DFT results

BaCdSb2 (barium cadmium antimonide) (I4/mmm), ε_biax = -4.5% in the (001) plane, all other strains zero by GGA-PBEsol -> theoretical band gap 0.0 eV
NbMoPt6 intermetallic (P-6m2), fixed NbMoCo6 cell by vdW-DF2 -> average DOS within approximately ±0.2 eV of the Fermi level 0.691 states/eV per atom